At the DFT-LDA level, CoPtSi$_4$ in P4/mmm, No. 123 (at 6 GPa) shows a D(E) averaged from about 0.2 eV below to about 0.2 eV above E$_F$ of 0.201 states/eV per atom. At the DFT-LDA level, AgInS$_2$ in Pmn2$_1$, No. 31 shows a D(E) averaged from about 0.2 eV below to about 0.2 eV above E$_F$ of 0.068 states/eV per atom. According to vdW-DF-C09, Al$_4$FeTi$_3$ in P4/mmm, No. 123 has a D(E) averaged from about 0.2 eV below to about 0.2 eV above E$_F$ of 0.943 states/eV per atom. At the optB86b-vdW level, GeSi3 in R-3 (+1% uniaxial strain along [0001]) shows a D(E) averaged from about 0.2 eV below to about 0.2 eV above E$_F$ of 0.093 states/eV per atom.